Calculated properties

intermediate in the aqueous cleavage of the Si-C bond of Si(OSiH3)2(OH)-CH3 (a cluster model of a low-k organosilicate) by OH⁻, 3 further explicit waters, etchant at 1 mol/L, associative path; at this point: adduct; ωB97M-V/SMD//B3LYP-D4; Si-C Wiberg bond order (bond to the leaving group) 0.76; intrinsic atomic orbital charge on the central Si 1.75 e; intrinsic atomic orbital charge on the leaving C -0.92 e
gas-phase dissociation Rh(acac)(cod)⁻ → Rh(cod) + acac⁻, acac: acetylacetonato, cod: 1,5-cyclooctadiene; ωB97M-V//ωB97X-D3(BJ) (remark: not checked against measurements; the ion is at best metastable); dissociation energy at 0 K 1.49 eV
MoO₂Cl₂ adsorbed on (112)-oriented, Si-terminated tetragonal MoSi₂ after prior adsorption of 7.3 O atoms/nm², surface cell area 1.24 nm²; rev-vdW-DF2 (remark: the surface itself rearranges; an adsorbed state may be short-lived; it may split as it lands; the layer has a lower arrangement that the search missed; may include a further rebuilding of the surface); longest Mo-O bond length within the adsorbate 2.12 Å
Si0.5Ge0.5(100)-(2×1), with one H on each dimer atom, etch step (*Si)2(*SiH)Ge(OH) + H2O(g) → (*Si)2Ge(OH)2 + *SiH2 (H2O breaking the Ge-Si dimer bond), at the Ge that starts bonded to O at 1.81, Si at 2.40, Si at 2.42 and Si at 2.46 Å, whose 2.46 Å bond breaks, 1.22 nm² cell; rev-vdW-DF2//r2SCAN+rVV10 (remark: not checked against measurements; one random arrangement of the alloy); adsorption energy before reaction (negative if bound) -0.48 eV; reaction energy (from the separated reactants to the product) -0.27 eV
B-doped Ge (Fd-3m, 3.12 at.% substitutional B, 1.4×10²¹ cm⁻³), periodic arrangement of neutral dopant atoms, undoped bulk r2SCAN cell dimensions, without spin-orbit coupling, E_CBM evaluated at L; r²SCAN (remark: not checked against measurements); energy of the conduction valley at Γ relative to the band edge (undoped host) -0.062 eV; change on doping in the energy of the conduction valley at Γ relative to the band edge -0.007 eV; energy of the conduction valley at 0.81 of the way from Γ to X relative to the band edge (undoped host) 0.346 eV; change on doping in the energy of the conduction valley at 0.81 of the way from Γ to X relative to the band edge 0.024 eV
substitutional yttrium at the Zr site in the 180° polarization domain wall lying on (100) in Pca2_1 ZrO₂, tetragonal order retained and polar layers in registry across the DW, defect charge -1, site (0, 0, 0) of the nonpolar reference cell, 1 defect/51 Å² of DW, DW propagation by intra-tetrahedral O displacement; r2SCAN on r2SCAN+rVV10 geometries (remark: not checked against measurements; depends on the cell's width); barrier for the same area of wall without the defect 0.182 eV
gas-phase reaction PtMe2(tmeda) → PtMe2 + tmeda, tmeda: tetramethylethylenediamine; ωB97M-V//PBE0-D3(BJ) (remark: not checked against measurements); bond dissociation enthalpy at 298 K 218.6 kJ/mol; Gibbs energy of reaction at 298 K and 1 bar 156 kJ/mol; Gibbs energy of reaction at 500 K and 1 bar 114 kJ/mol; Gibbs energy of reaction at 700 K and 1 bar 73 kJ/mol
single Hf atom on freestanding 1H-WS₂ monolayer with two adjacent S column vacancies (four S atoms missing); RPBE on r2SCAN+rVV10 geometries (remark: the same calculation in r2SCAN+rVV10 missed its lab check); binding energy (at its deepest site, against the free atom, positive if bound) 5.44 eV; energy relative to the free atom (at the transition state for passing through) -1.87 eV; energy relative to an adatom on the pristine sheet (at its deepest site) -4.11 eV; energy relative to an adatom on the pristine sheet (at the transition state for passing through) -0.54 eV
Mo(110) clean surface, reaction MoCl4* → MoCl3* + Cl* (further dissociation; following MoCl5 → MoCl4* + Cl*; the grafted Mo is bonded to four Mo of the surface), 1.12 nm² surface cell; rev-vdW-DF2//r2SCAN+rVV10 (remark: not checked against measurements); reaction energy (to the product, at the best site found) 0.22 eV
polar orthorhombic (Pca21) ZrO2 with uncompensated vacancies on 6.25% of the O sites, stress-free, Zr32O60 cell, single domain, axis 1 the long one and 3 along the polarization as counted from fluorite; r2SCAN+rVV10; clamped-ion piezoelectric constant e33 0.66 C/m²; internal-strain part of the piezoelectric constant e33 -3.14 C/m²; clamped-ion elastic constant C33 383 GPa
Rh-on-Rh(111) thermal ALD with (C2H5C5H4)Rh(CO)2 dosed before N₂H₄ in each cycle, doses: 10 Pa for 2 s then 100 Pa for 10 s, with 5 s purges; a mean-field microkinetic model on r2SCAN+rVV10//rev-vdW-DF2 (worse than guessing on published processes) (remark: this model missed its lab check; the model has no sink for the precursor's carbon, so any that stays limits growth; the slab's lower magnetic state isn't used; no growth of Rh, with solid C favoured; that may be false, as this functional puts deposition too far uphill); net Rh growth per cycle (200 °C) 0.00 atoms/nm²; net Rh growth per cycle (300 °C) 0.0085 atoms/nm²
second intermediate of Si-O bond breaking in the aqueous etching of SiO₂ by NH₃ (modeled with the SiF₃-OSiH₃ cluster), 3 further explicit waters, etchant at 1 mol/L, associative path; at this point: adduct; ωB97M-V/SMD//B3LYP-D4; Si-O Wiberg bond order (bond to the leaving group) 0.59; intrinsic atomic orbital charge on the central Si 1.94 e; intrinsic atomic orbital charge on the leaving O -1.00 e; Si-N Wiberg bond order (new bond) 0.45